Simulation summary

crystal & theory & Voigt–Reuss–Hill shear modulus [GPa] & VRH Young's modulus [GPa] & elastic tensor component C$_{11}$ [GPa] & elastic tensor component C$_{12}$ [GPa] & elastic tensor component C$_{13}$ [GPa] \\
\hline
1T-SnSe$_{2}$ & PBE+D3(BJ) & 19.59 & 49.36 & 102.8 & 28.32 & 17.87 \\